{"compound": "PbZr₂C", "space_group": "P6₃/mmc", "system": "(112̄0) face, 8.4 Å thick", "method": "HSE06 hybrid DFT", "vacuum work function [eV]": 3.5}
{"compound": "Cu2CdSiS3Se", "space_group": "Cm", "system": "Te substituting for S (site 1 of 2), 1 in 12", "method": "MACE-MPA-0 (machine-learned potential)", "substitution energy E_sub [eV]": 1.0}
{"compound": "Sc₆Si₂Te₃Se", "space_group": "P1̄", "system": "V_Te (q = 0) (site 2 of 2), 36-atom host supercell", "method": "HSE06 hybrid DFT", "DOS near E_F (about ±0.4 eV) [states/eV per atom]": 0.339}
{"compound": "TiV2Mo", "space_group": "Fm-3m", "system": "(110) surface, 6.5 Å film", "method": "PET-MAD-S 1.6 (machine-learned potential)", "surface energy per unit area [J/m^2]": 2.6}